Computed values

At the BEEF-vdW level, ordered Mg1.5Zn0.5VO4 in No. 166 (remark: doubtful: it includes the strain energy of another functional's geometry) shows a ΔH_mix relative to Mg2VO4 (Fd-3m) and Zn2VO4 (Fd-3m) of -3.964 meV atom⁻¹.